Computed values

crystal  symmetry  theory  formation energy per atom [eV/atom]
Lu4CO3  Cmmm  SevenNet-0 (machine-learned potential)  -2.42
MgAgZn2S4  Ama2  HSE06 hybrid DFT  -0.77